{"compound": "otherwise adsorbate-free Si(001)-(2×1)", "system": "reaction SH* → S* + H* (decomposition of an adsorbed fragment; the group's H moves to a surface Si atom that is two bonds from its site, and its S atom bonds to a surface Si atom that is two bonds from its site) at the two atoms of one dimer (Si-SH and Si-H), 2.36 nm² simulation cell", "method": "transition-state theory on rev-vdW-DF2//r2SCAN+rVV10", "remark": "r2SCAN+rVV10 missed its lab check on barriers; a spin crossing wasn't calculated", "log10 of the rate constant in s⁻¹ from the start of the path at 400 °C": 8.0, "log10 of the rate constant in s⁻¹ from the start of the path at 600 °C": 9.0, "log10 of the rate constant in s⁻¹ from the start of the path at 800 °C": 9.6, "log10 of the rate constant in s⁻¹ from the start of the path at 1000 °C": 10.1}
{"compound": "hydroxylated α-cristobalite SiO2(101) with 4.9 single silanols per nm²", "system": "reaction O-Ta(NMe2)4* + H → O-Ta(NMe2)3* + HNMe2 (ligand's removal by a hydrogen atom; following O-H* + Ta(NMe2)5 → O-Ta(NMe2)4* + HNMe2; the grafted Ta is bonded to one O of the surface), 1.63 nm² simulation cell", "method": "transition-state theory on r2SCAN+rVV10", "remark": "not checked against measurements; an electron probably moves on adsorption; the surface has already gained unpaired spins", "base-10 logarithm of the rate constant (s⁻¹) at 100 °C, with the adsorbed state as the initial state": 8.1, "base-10 logarithm of the rate constant (s⁻¹) at 200 °C, with the adsorbed state as the initial state": 9.2, "base-10 logarithm of the rate constant (s⁻¹) at 300 °C, with the adsorbed state as the initial state": 9.9, "base-10 logarithm of the rate constant (s⁻¹) at 400 °C, with the adsorbed state as the initial state": 10.4}
{"compound": "Si(001)-(2×1) with H on the surrounding sites and one subsurface Ge atom right under the reaction site", "system": "reaction Si2H6(g) → SiH3* + SiH3* (dissociative adsorption) at the two atoms of one dimer (bare Si and bare Si), 2.36 nm² simulation cell", "method": "transition-state theory on ωB97M-V//r2SCAN+rVV10 with a CCSD(T) cluster correction", "remark": "r2SCAN+rVV10 missed its lab check on barriers", "base-10 logarithm of the rate constant (s⁻¹) at 800 °C, with the adsorbed state as the initial state": 9.8, "base-10 logarithm of the rate constant (s⁻¹) at 1000 °C, with the adsorbed state as the initial state": 10.2}